Computed values

At the r²SCAN level, O solute at the fcc Cu Σ5 (001) twist grain boundary (most favorable segregation site, 1 solute per 0.64 nm²) shows a nearest Cu neighbour distance from the O solute of 1.99 angstrom, a Q_Bader(O solute) of -1.13 e and a Voronoi volume VV of solute O of 8.7 Å³.